First-principles data

Task: estimate the r²SCAN+DMFT at 600 K with a fixed double counting, paramagnetic result for Sc4Fe3Ga16 [P4/mmm, tetragonal].
Answer: DMFT gap in the paramagnetic phase 0.0 eV, ratio of the DMFT effective mass to the band mass 1.42, Sommerfeld coefficient γ per formula unit from DMFT 52.5 mJ/(mol K²), largest instantaneous local magnetic moment along one axis from DMFT 1.81 Bohr magnetons and largest long-time local moment (z component, paramagnetic DMFT) 0.69 Bohr magnetons